β-Ga2O3 (C2/m), Zn on Ga's site next to interstitial H, in its lowest form at each charge by HSE06 hybrid DFT (remark: not checked against measurements) => algebraically smallest eigenvalue of Pij, the elastic dipole tensor, in the 0 charge state (positive if the crystal expands) 4.5 eV, intermediate eigenvalue of the elastic dipole tensor in charge state 0 (positive for lattice expansion) 5.5 eV, largest principal value of the elastic dipole tensor in charge state 0 (positive for lattice expansion) 7.4 eV
cubic Y2O3 (Ia-3), Al on Y's site next to Si on Y's site, in its lowest form at each charge by DD-r2SCAN (remark: not checked against measurements) => lowest principal value of the defect elastic dipole, q = -1, Fermi energy at the valence-band maximum (expansion positive) -12.8 eV, elastic dipole P_mid (intermediate eigenvalue, positive for outward expansion of the crystal), charge -1, EF = VBM -7.3 eV, largest elastic dipole eigenvalue at charge -1, Fermi energy at the valence-band maximum (positive if the lattice expands) -5.5 eV
hafnia (Pca21), pair made of hydrogen at an interstitial site and scandium substituting for hafnium (H_i–Sc_Hf), minimum-energy configuration at every charge state by r2SCAN meta-GGA (remark: not checked against measurements) => lowest principal value of the defect elastic dipole, q = -2, Fermi energy at the valence-band maximum (expansion positive) -0.7 eV, elastic dipole P_mid (intermediate eigenvalue, positive for outward expansion of the crystal), charge -2, EF = VBM 8.1 eV, largest elastic dipole eigenvalue at charge -2, Fermi energy at the valence-band maximum (positive if the lattice expands) 13.0 eV
rhombohedral LaAlO3 (R-3c), Zn on Al's site, in its lowest form at each charge by HSE06 hybrid DFT (remark: rough, as the host's stress is far from linear; not checked against measurements) => lowest principal value of the defect elastic dipole, q = -1, Fermi energy at the valence-band maximum (expansion positive) 10.9 eV, elastic dipole P_mid (intermediate eigenvalue, positive for outward expansion of the crystal), charge -1, EF = VBM 12.7 eV, largest elastic dipole eigenvalue at charge -1, Fermi energy at the valence-band maximum (positive if the lattice expands) 12.7 eV
α-Al2O3 (R-3c), Ca on Al's site next to Zn on Al's site, in its lowest form at each charge by HSE06 hybrid DFT (remark: not checked against measurements) => algebraically smallest eigenvalue of Pij, the elastic dipole tensor, in the 0 charge state (positive if the crystal expands) 24.5 eV, intermediate eigenvalue of the elastic dipole tensor in charge state 0 (positive for lattice expansion) 27.8 eV, largest principal value of the elastic dipole tensor in charge state 0 (positive for lattice expansion) 37.2 eV
wurtzite GaN (P63mc), Be on Ga's site next to Mn on Ga's site, in its lowest form at each charge by DD-r2SCAN (remark: not checked against measurements) => algebraically smallest eigenvalue of Pij, the elastic dipole tensor, in the 0 charge state (positive if the crystal expands) -12.1 eV, intermediate eigenvalue of the elastic dipole tensor in charge state 0 (positive for lattice expansion) -10.4 eV, largest principal value of the elastic dipole tensor in charge state 0 (positive for lattice expansion) -5.2 eV
tetragonal rutile tin dioxide, nickel substituting for tin (Ni_Sn), minimum-energy configuration at every charge state by HSE06 hybrid DFT (remark: not checked against measurements) => algebraically smallest eigenvalue of Pij, the elastic dipole tensor, in the 0 charge state (positive if the crystal expands) -16.8 eV, intermediate eigenvalue of the elastic dipole tensor in charge state 0 (positive for lattice expansion) -14.2 eV, largest principal value of the elastic dipole tensor in charge state 0 (positive for lattice expansion) -11.6 eV
monoclinic zirconium dioxide, pair made of titanium substituting for zirconium and nitrogen substituting for oxygen (Ti_Zr–N_O), minimum-energy configuration at every charge state by DD-r2SCAN (remark: the supercell may bias an open shell's anisotropy; not checked against measurements) => lowest principal value of the defect elastic dipole, q = +2, Fermi energy at the valence-band maximum (expansion positive) -7.5 eV, elastic dipole P_mid (intermediate eigenvalue, positive for outward expansion of the crystal), charge +2, EF = VBM -5.7 eV, largest elastic dipole eigenvalue at charge +2, Fermi energy at the valence-band maximum (positive if the lattice expands) 0.8 eV